Computed values

Formula  Space group  System  measured  Functional  Ionization potential [eV]
Ruddlesden-Popper SrLa2Al2O7(101) surface  -  outermost layer O, subsurface La, from the bulk band edges  -  r²SCAN  4.19
Sr2GeO4(111) surface  Fddd, No. 70  outermost layer Sr, subsurface O, from the bulk band edges  -  r²SCAN  3.80
Cs3Sb2(NO3)3F6(100) surface  C2/c, No. 15  outermost layer O, subsurface O and CsNF, from the bulk band edges  -  HSE  7.03
Ba5Ru2O10  P63/mmc  (0001) surface, ending in half a plane of O over Ba, from the bulk band edges  -  r²SCAN  2.79
In2MoO6(100) surface  P42/mnm, No. 136  outermost layer O, subsurface 2 O, from the bulk band edges  -  HSE  8.63
In2GeSe(101) surface  I-42d, No. 122  outermost layer half a layer of In, subsurface Se, from the bulk band edges  -  HSE  5.26
pyrite-type OsS2(111) surface  -  outermost layer 3 S, subsurface S, from the bulk band edges  -  r²SCAN  6.31
gamma-GaSe  R3m  (0001) surface, ending in Se over Ga, from the bulk band edges  GaSe (phase not stated): ionisation energy = 5.4 eV  HSE  5.49
β-V2O5(10-2) surface  P21/m, No. 11  outermost layer half a layer of O, subsurface O (out of VO), O, V, V (out of VO), half a layer of O and O, from the bulk band edges  -  r²SCAN+rVV10  9.17
Ti2Mn2CoIrSi2(100) surface  P-4m2, No. 115  outermost layer TiMnCoSi, subsurface TiMnIrSi, from the bulk band edges  -  r²SCAN  4.25
pyrite-type MgTe2(210) surface  -  outermost layer half a layer of Mg, subsurface Te, from the bulk band edges  -  HSE  5.63
ZrP2S8  P-4n2  (101) surface, ending in half a plane of S over S, from the bulk band edges  -  r²SCAN+rVV10  6.12
InAlSb2(001) surface  I-42d, No. 122  outermost layer half a layer of Sb, subsurface InAl, from the bulk band edges  -  r²SCAN+rVV10  4.91
CuSnF6(010) surface  P-1, No. 2  outermost layer F, subsurface 2 F, from the bulk band edges  -  HSE  10.46
C3H12Li2N6O7S(11-1) surface  C2/c, No. 15  outermost layer H3O, subsurface Li, from the bulk band edges  -  r²SCAN+rVV10  6.53
Ca2Rh3O8(31-1) surface  C2/m, No. 12  outermost layer 2 O, subsurface Rh, from the bulk band edges  -  HSE  6.11